Experiment gives PbTe (Fm-3m) an electron affinity of 4.7 eV. Calculations on the (110) face of rock salt lead monotelluride (13.6 Å film) with revPBE yield an electron affinity (EA) of 3.87 eV.